First-principles data

crystal & symmetry & method & remark & result \\
\hline
GaN$_{6}$Sc$_{2}$Y$_{3}$ & Cm, #8 & LDA & doubtful: it includes the strain energy of another functional's geometry & formation enthalpy -1.9 eV per atom \\
HfO$_{8}$Ti$_{2}$Zr & I-4, #82 & PBE0 & - & calculated E$_{g}$^dir 5.667 eV \\